{"formula": "Ca2Rh3PtSn4", "sg": "P-4m2", "case": "neutral Rh vacancy (5-fold site), 30-atom cell", "xc": "HSE06", "electronic density of states near the Fermi level (within about 0.4 eV) [states/eV per atom]": 0.424}
{"formula": "AgLuCs2Cl6", "sg": "Fm-3m, No. 225", "case": "neutral silver on the cesium site, 40 atoms/cell", "xc": "r2SCAN", "mean outward NN displacement Δr around the defect [angstrom]": -0.013, "maximum host-atom displacement [angstrom]": 0.820}
{"formula": "InZnNiPd", "sg": "F-43m, No. 216", "case": "(110) slab, film thickness 8.7 Å", "xc": "r2SCAN", "electron work function [eV]": 4.64}
{"formula": "In2Au3Pd", "sg": "C2/m, No. 12", "case": "(100) slab, film thickness 11.9 Å", "xc": "PBEsol", "mean distance to the closest neighbouring atom [angstrom]": 2.752, "slab thickness between the outermost nuclei [angstrom]": 11.28, "minimum distance between any two atoms [angstrom]": 2.644}
{"formula": "Cu8Sb", "sg": "I4/mmm, No. 139", "xc": "PBEsol", "remark": "without LO-TO splitting", "highest optical phonon frequency at Γ [cm-1]": 225}
{"formula": "Ba3CaRu2O9", "sg": "P-3m1", "case": "Cu substituting for Ru, 25% Cu", "xc": "r2SCAN", "cell length a [angstrom]": 5.808, "unit-cell edge length c [angstrom]": 7.191, "⟨d_NN⟩ (dopant site, 6-fold coordination) [angstrom]": 2.059}
{"formula": "Al4Ni3Co2Ti", "sg": "P4mm, No. 99", "case": "lead at the aluminum position (site 3 of 4), 1 out of 16", "xc": "PET-OMat-S (machine-learned potential)", "substitution energy [eV]": 2.94}
{"formula": "NiRu2Ba3O9", "sg": "P-3m1, No. 164", "case": "cobalt at the ruthenium position, 1 out of 4", "xc": "LDA+U", "remark": "not the ground state; doubtful: the moment doesn't fit the electron count, so bands are partly filled on this k-mesh", "total spin moment per cell [μ_B]": 11.99, "maximum local spin moment [μ_B]": 2.709}
{"formula": "AlCuCa", "sg": "I4/mmm, No. 139", "xc": "optB86b-vdW", "remark": "doubtful: it includes the strain energy of another functional's geometry", "E_f [eV/atom]": -0.27}
{"formula": "FeMnB8", "sg": "P2/m, No. 10", "xc": "r²SCAN+SOC", "magnetic moment per atom [μB per atom]": 0.05}
{"formula": "Ge6STe5", "sg": "Pm", "case": "neutral Te vacancy (site 4 of 5), 24-atom cell", "xc": "PBE0-1/3", "calculated largest E_g near the Fermi energy [eV]": 1.581, "calculated highest occupied to lowest unoccupied eigenvalue gap [eV]": 1.581}
{"formula": "CuBaSeF", "sg": "P4/nmm, No. 129", "experiment": "band gap 3.0 eV (P4/nmm, 298 K, bulk, undoped)", "xc": "vdW-DF2", "calculated lowest direct bandgap [eV]": 1.473}
{"formula": "Ti3WIr2", "sg": "P4/mmm", "case": "(101) surface, 8.8 Å film", "xc": "r2SCAN", "E_surf [J m-2]": 2.97}
{"formula": "Pt2Co", "sg": "I4/mmm, No. 139", "case": "(110) slab, film thickness 5.7 Å", "xc": "PBEsol", "electron work function [eV]": 5.40}
{"formula": "CsC2O2", "sg": "C2/m", "case": "neutral Cs interstitial, 40-atom cell", "xc": "WC", "calculated largest E_g near the Fermi energy [eV]": 2.050, "calculated highest occupied to lowest unoccupied eigenvalue gap [eV]": 0.147}
{"formula": "Pt3Zr2Si4", "sg": "Cmce, No. 64", "xc": "LDA", "electronic density of states near the Fermi level (within about 0.4 eV) [states/eV per atom]": 0.358}
{"formula": "CaBaC2O6", "sg": "P21/m, No. 11", "case": "(010) slab, film thickness 7.8 Å", "xc": "HSE06", "calculated lowest direct bandgap [eV]": 5.435}
{"formula": "Au3Y2Ca", "sg": "P4/mmm, No. 123", "case": "platinum at the gold position (14-fold site), 1 out of 12", "xc": "HISS", "electronic density of states near the Fermi level (within about 0.4 eV) [states/eV per atom]": 0.457}
{"formula": "Al3Ru4W", "sg": "I4/mmm, No. 139", "xc": "HSE06", "electronic density of states near the Fermi level (within about 0.2 eV) [states/eV per atom]": 0.205}
{"formula": "LaTaO4", "sg": "Cmc21", "case": "Hf substituting for La, 1 in 4", "xc": "MACE-MPA-0 (machine-learned potential)", "substitution energy [eV]": 1.12}
{"formula": "CdCa2AsSb", "sg": "Cmc21, No. 36", "xc": "r2SCAN", "cell length a [angstrom]": 4.434, "b [angstrom]": 16.58, "unit-cell edge length c [angstrom]": 7.611}
{"formula": "Ga3InAsSb3", "sg": "R3m, No. 160", "case": "(11-20) slab, film thickness 4.3 Å", "xc": "PET-OMat-S (machine-learned potential)", "E_surf [J m-2]": 0.32}
{"formula": "Zn4SSe2Te", "sg": "R3m, No. 160", "case": "(11-20) slab, film thickness 6.0 Å", "xc": "vdW-DF3-opt2", "EA [eV]": 4.03}
{"formula": "Ga4PAs2Sb", "sg": "I-4, No. 82", "xc": "HSE06", "volume [A^3/atom]": 23.6}